Simulation summary

When the (010) surface of Zn3WN4 (Pmn21) is calculated with DFT-r2SCAN, the surface energy is 0.98 J/m2.
We ran r2SCAN+rVV10 on Ge8Se7S (P-1) and found that its bulk modulus is 29 GPa.
We ran DFT-r2SCAN on MgScTe2 (Pmma) and found that its formation energy is -1.14 eV/atom.
We ran DFT-r2SCAN on Y$_4$CuGa$_{12}$ (Im$\bar{3}$m) and found that its redness a* less yellowness b* is -1.0.